Calculated properties

Cu(111) (clean surface), C atom (in C6H5CoO; bonded to H, 2 C and Co; one of 5 alike) of the adsorbed product of the step CoCp(CO)2 → Co(C5H5)(CO)* + CO*, coverage 1.14 × 10¹⁴ cm⁻² / RPBE ΔSCF on r²SCAN+rVV10 geometries (remark: its lab check passed, but had no case like this; not fully relaxed in its magnetic state; the product may have lower forms) / binding energy of the C 1s photoemission line (zero at the Fermi level, calibrated using one measured line): 284.31 eV
bare Co(0001), C atom (in C5H5Co; bonded to H, 2 C and Co; one of 5 alike) of the adsorbed product of the step Co(C5H5)(CO)* → Co(C5H5)* + CO* (earlier: CoCp(CO)2 dissociates at its bond to CO), coverage 1.19 per nm² / r²SCAN ΔSCF on r²SCAN+rVV10 geometries (remark: its lab check passed, but had no case like this; the product may have lower forms) / binding energy of the C 1s photoemission line (zero at the Fermi level, calibrated using one measured line): 283.88 eV
chlorine-passivated Si0.5Ge0.5(100)-2×1 surface (one Cl on each dimer atom), C atom (in CH3; bonded to 3 H, and to Ge of the surface) of reacted GaMe3 (split into C2H6ClGa (with Cl from the slab, on Cl) and CH3 (on Ge)), coverage 0.82 × 10¹⁴ cm⁻² / r²SCAN ΔSCF on r²SCAN+rVV10 geometries (remark: its lab check passed, but had no case like this; one random arrangement of the alloy; other products may be lower) / C 1s binding energy (referenced to the vacuum level of the adsorbate-free surface, calibrated to one measured line): 289.40 eV
hydroxylated wurtzite ZnO(10-10) bearing terminal OH, bridging OH and H2O at 3.0, 3.0 and 3.0 per nm² respectively, C atom (in C6H18N3Sn; bonded to 3 H and N; one of 6 alike) of the adsorbed product of the step O-H* + Sn(NMe2)4 → O-Sn(NMe2)3* + HNMe2, coverage 0.75 × 10¹⁴ cm⁻² / PBEsol ΔSCF on r²SCAN+rVV10 geometries (remark: its lab check passed, but had no case like this; the product may have lower forms) / C 1s binding energy (referenced to the vacuum level of the adsorbate-free surface, calibrated to one measured line): 290.13 eV
bare In0.5Ga0.5As(110), C atom (bonded to H and 2 C; one of 5 alike) of intact adsorbed aniline, coverage 0.69 per nm² / r²SCAN ΔSCF on r²SCAN+rVV10 geometries (remark: its lab check passed, but had no case like this; the alloy is an ordered stand-in) / C 1s binding energy (referenced to the vacuum level of the adsorbate-free surface, calibrated to one measured line): 289.71 eV
α-cristobalite SiO2(101) with 4.9 single silanols per nm², C atom (bonded to 3 H and Al; one of 4 alike) of intact adsorbed [AlMe2Cl]2, coverage 0.61 per nm² / HSE06 ΔSCF on r²SCAN+rVV10 geometries (remark: its lab check passed, but had no case like this; partly dissociated, with a bond stretched by over 18%) / C 1s binding energy (referenced to the vacuum level of the adsorbate-free surface, calibrated to one measured line): 288.85 eV
bare AlN (10-10) substrate, C atom (in C4F3; bonded to F and 2 C) of reacted hexafluorobutadiene (split into 3 × F (on Al) and C4F3 (on Al and N)), coverage 1.08 × 10¹⁴ cm⁻² / PBEsol ΔSCF on r²SCAN+rVV10 geometries (remark: its lab check passed, but had no case like this; other products may be lower) / C 1s binding energy (referenced to the vacuum level of the adsorbate-free surface, calibrated to one measured line): 291.28 eV
bare GaN (10-10) substrate, C atom (in CH3; bonded to 3 H, and to Ga of the surface; one of 2 alike) of reacted GaMe3 (split into CH3Ga (on Ga and N) and 2 × CH3 (on Ga)), coverage 1.01 × 10¹⁴ cm⁻² / r²SCAN ΔSCF on r²SCAN+rVV10 geometries (remark: its lab check passed, but had no case like this; other products may be lower) / C 1s binding energy (referenced to the vacuum level of the adsorbate-free surface, calibrated to one measured line): 288.40 eV
fluorinated (001) surface of monoclinic HfO2 with a bridging F coverage of 7.6 nm⁻², C atom (bonded to 2 H and C, and to Hf of the surface) of intact adsorbed C2H4, coverage 0.95 × 10¹⁴ cm⁻² / HSE06 ΔSCF on r²SCAN+rVV10 geometries (remark: its lab check passed, but had no case like this; one of several forms of this termination; the surface is metastable, as it has a lower form) / C 1s binding energy (referenced to the vacuum level of the adsorbate-free surface, calibrated to one measured line): 290.63 eV
Ru(0001)-p(2×2)-O (θ = 1/4, hcp sites), C atom (in C13H17HfO; bonded to 3 H and C; 3.1 Å above the adsorbate-free surface's top heavy atom) of reacted Hf(MeCp)2Me(OMe) (split into C13H17HfO (on O) and CH3 (on Ru)), coverage 0.57 × 10¹⁴ cm⁻² / r²SCAN ΔSCF on r²SCAN+rVV10 geometries (remark: its lab check passed, but had no case like this; other products may be lower) / binding energy of the C 1s photoemission line (zero at the Fermi level, calibrated using one measured line): 284.99 eV
uncovered, distorted (100) face of TaN in its cubic phase, C atom (bonded to 2 H, C and Al) of intact adsorbed AlEt3, coverage 0.65 × 10¹⁴ cm⁻² / RPBE ΔSCF on r²SCAN+rVV10 geometries (remark: its lab check passed, but had no case like this; the thin slab distorts; the surface is metastable, as it has a lower form; the slab is probably too thin, so it may be 0.4 eV off; the hole is probably overscreened in this small cell) / binding energy of the C 1s photoemission line (zero at the Fermi level, calibrated using one measured line): 284.57 eV
bare Ge(100) p(2×2) surface with tilted dimers, C atom (in C6H18N3Ti; bonded to 3 H and N; one of 6 alike) of the adsorbed product of the step Ti(NMe2)4 → Ti(NMe2)3* + NMe2*, coverage 0.78 × 10¹⁴ cm⁻² / PBEsol ΔSCF on r²SCAN+rVV10 geometries (remark: its lab check passed, but had no case like this; the product may have lower forms) / C 1s binding energy (referenced to the vacuum level of the adsorbate-free surface, calibrated to one measured line): 290.53 eV
β-Si3N4(0001) surface with 6.0 OH and 6.0 NH groups per nm², C atom (in C10H31N5Ta, which has no bond to the surface; bonded to 3 H and N; one of 10 alike) of reacted Ta(NMe2)5 (turned into C10H31N5Ta (with H from the slab, with no bond to the surface)), coverage 0.67 × 10¹⁴ cm⁻² / r²SCAN ΔSCF on r²SCAN+rVV10 geometries (remark: its lab check passed, but had no case like this; the surface is metastable, as it has a lower form; other products may be lower) / C 1s binding energy (referenced to the vacuum level of the adsorbate-free surface, calibrated to one measured line): 291.88 eV
hydroxylated anatase TiO2(001) slab with 4.7 terminally bound OH per nm² of surface, C atom (in C4H11O3Ti; bonded to 2 H, O and C; one of 2 alike) of the adsorbed product of the step O-Ti(OEt)3* + H2O → O-Ti(OH)(OEt)2* + EtOH (earlier: Ti(OEt)4 monomer binds at O-H and loses OEt as EtOH), coverage 0.78 × 10¹⁴ cm⁻² / PBEsol ΔSCF on r²SCAN+rVV10 geometries (remark: its lab check passed, but had no case like this; the real surface's full reconstruction is left out; the product may have lower forms) / C 1s binding energy (referenced to the vacuum level of the adsorbate-free surface, calibrated to one measured line): 291.51 eV
pristine (0001) facet of hexagonal-phase La2O3, C atom (in C2H5S; bonded to 3 H and C) of reacted EtSH (split into C2H5S (on La) and H (on O)), coverage 0.83 × 10¹⁴ cm⁻² / PBEsol ΔSCF on r²SCAN+rVV10 geometries (remark: its lab check passed, but had no case like this; other products may be lower; a little less sure, as it converged slowly) / C 1s binding energy (referenced to the vacuum level of the adsorbate-free surface, calibrated to one measured line): 289.44 eV
hydroxylated β-Ga2O3(010) surface with 5.8 terminal and 5.8 bridging OH groups per nm², C atom (in C4H10GaO3; bonded to 2 H, C and Ga; C-C 1.51 Å, C-Ga 1.98 Å) of the adsorbed product of the step O-GaEt2* + O3 → O-GaEt(CH2CH2-OOOH)* (earlier: GaEt3 binds at O-H and loses Et as C2H6), coverage 0.73 × 10¹⁴ cm⁻² / r²SCAN ΔSCF on r²SCAN+rVV10 geometries (remark: its lab check passed, but had no case like this; the product may have lower forms) / C 1s binding energy (referenced to the vacuum level of the adsorbate-free surface, calibrated to one measured line): 289.10 eV
bare Ti(0001), C atom (in C4H10NSi; bonded to 2 H and Si, and to 2 Ti of the surface) of reacted SiMe2(NMe2)2 (split into C4H10NSi (on Ti), 2 × H (on Ti) and C2H6N (on Ti)), coverage 0.84 per nm² / PBEsol ΔSCF on r²SCAN+rVV10 geometries (remark: its lab check passed, but had no case like this; other products may be lower) / binding energy of the C 1s photoemission line (zero at the Fermi level, calibrated using one measured line): 283.86 eV
unpassivated diamond (100) 2×1 with symmetric dimers, C atom (bonded to 3 H and C) of intact adsorbed acetic acid, coverage 0.99 × 10¹⁴ cm⁻² / r²SCAN ΔSCF on r²SCAN+rVV10 geometries (remark: a lower magnetic state wasn't used; at best metastable, as a reacted form is lower) / C 1s binding energy (referenced to the vacuum level of the adsorbate-free surface, calibrated to one measured line): 289.76 eV / EB(C 1s) − EB(substrate C 1s): -1.20 eV / initial-state contribution to the substrate-referenced carbon 1s binding-energy shift: -2.39 eV / final-state contribution to the C 1s core-level shift relative to the substrate peak: 1.19 eV
hydroxylated α-Al2O3(1-102) surface with 4.1 terminal and 4.1 bridging OH groups per nm², C atom (in C2H5S; bonded to 2 H, C and S) of reacted EtSH (split into C2H5S (on Al) and H (on O)), coverage 0.82 × 10¹⁴ cm⁻² / r²SCAN ΔSCF on r²SCAN+rVV10 geometries (remark: its lab check passed, but had no case like this; other products may be lower) / C 1s binding energy (referenced to the vacuum level of the adsorbate-free surface, calibrated to one measured line): 290.00 eV
bare Mo(110), C atom (bonded to 3 H and O; one of 4 alike) of intact adsorbed Ti(OMe)4, coverage 0.89 per nm² / PBEsol ΔSCF on r²SCAN+rVV10 geometries (remark: its lab check passed, but had no case like this) / binding energy of the C 1s photoemission line (zero at the Fermi level, calibrated using one measured line): 286.13 eV
ZrO2(-111) (monoclinic, hydroxylated, bridging OH at 4.5 nm⁻²), C atom (bonded to 3 H and C) of intact adsorbed BuPO3H2, coverage 0.75 × 10¹⁴ cm⁻² / PBEsol ΔSCF on r²SCAN+rVV10 geometries (remark: its lab check passed, but had no case like this; at best metastable, as a reacted form is lower) / C 1s binding energy (referenced to the vacuum level of the adsorbate-free surface, calibrated to one measured line): 290.09 eV
Si(100)-(2×1), with one OH and one H on each dimer, and every OH on the same side of the row, C atom (in a molecule with no bond to the surface; bonded to 3 H and C; one of 3 alike) of intact adsorbed NEt3, coverage 0.85 per nm² / r²SCAN ΔSCF on r²SCAN+rVV10 geometries (remark: the surface is metastable, as it has a lower form) / C 1s binding energy (referenced to the vacuum level of the adsorbate-free surface, calibrated to one measured line): 289.72 eV
Rh(111) (clean surface), C atom (in CO; bonded to O, and to 3 Rh of the surface; one of 2 alike) of the adsorbed product of the step Co(C5H5)(CO)* → Co(C5H5)* + CO* (earlier: CoCp(CO)2 dissociates at its bond to CO), coverage 1.01 × 10¹⁴ cm⁻² / r²SCAN ΔSCF on r²SCAN+rVV10 geometries (remark: its lab check passed, but had no case like this; may be in another magnetic state; the product may have lower forms) / binding energy of the C 1s photoemission line (zero at the Fermi level, calibrated using one measured line): 285.26 eV
Ir(111) (clean surface), C atom (in C5O5W; bonded to O and W, and to Ir of the surface; one of 2 alike) of the adsorbed product of the step W(CO)6 → W(CO)5* + CO*, coverage 0.98 × 10¹⁴ cm⁻² / r²SCAN ΔSCF on r²SCAN+rVV10 geometries (remark: its lab check passed, but had no case like this; the product may have lower forms) / binding energy of the C 1s photoemission line (zero at the Fermi level, calibrated using one measured line): 285.47 eV
bare Cu2O (111) substrate, C atom (bonded to O and Mo, and to Cu of the surface) of intact adsorbed Mo(CO)6, coverage 0.81 × 10¹⁴ cm⁻² / r²SCAN ΔSCF on r²SCAN+rVV10 geometries (remark: its lab check passed, but had no case like this; another termination may be more stable; the surface is metastable, as it has a lower form; partly dissociated, with a bond stretched by over 18%; includes a rearrangement of the slab; a bond of the surface opens; less sure, as electrons probably drifted into a level that the hole pulls down) / C 1s binding energy (referenced to the vacuum level of the adsorbate-free surface, calibrated to one measured line): 291.51 eV
bare Pt(111), C atom (in CH3Ga; bonded to 3 H and Ga) of reacted GaMe3 (split into CH3Ga (on Pt) and 2 × CH3 (on Pt)), coverage 0.94 per nm² / PBEsol ΔSCF on r²SCAN+rVV10 geometries (remark: its lab check passed, but had no case like this; other products may be lower) / binding energy of the C 1s photoemission line (zero at the Fermi level, calibrated using one measured line): 283.65 eV
bare MgO (100) substrate, C atom (in a molecule with no bond to the surface; bonded to H, 2 C and Hf; one of 5 alike) of intact adsorbed HfCp(NMe2)3, coverage 0.71 × 10¹⁴ cm⁻² / PBEsol ΔSCF on r²SCAN+rVV10 geometries (remark: its lab check passed, but had no case like this) / C 1s binding energy (referenced to the vacuum level of the adsorbate-free surface, calibrated to one measured line): 289.95 eV
bare TiN (100) substrate, C atom (in C4H12NSi; bonded to 3 H and C; one of 2 alike) of the adsorbed product of the step SiH2(NEt2)2 → SiH2(NEt2)* + NEt2*, coverage 0.86 × 10¹⁴ cm⁻² / r²SCAN ΔSCF on r²SCAN+rVV10 geometries (remark: its lab check passed, but had no case like this; the program warned about the relaxation's electronic state; the product may have lower forms; the hole is probably overscreened in this small cell) / binding energy of the C 1s photoemission line (zero at the Fermi level, calibrated using one measured line): 286.26 eV
W(110) (clean surface), C atom (in CH3; bonded to 3 H, and to 3 W of the surface; one of 3 alike) of the adsorbed product of the step AlMe* → Al* + Me* (earlier: AlMe3 monomer dissociates at its bond to Me, then the fragment gives Me to the face), coverage 0.88 × 10¹⁴ cm⁻² / PBEsol ΔSCF on r²SCAN+rVV10 geometries (remark: its lab check passed, but had no case like this; the product may have lower forms) / binding energy of the C 1s photoemission line (zero at the Fermi level, calibrated using one measured line): 284.53 eV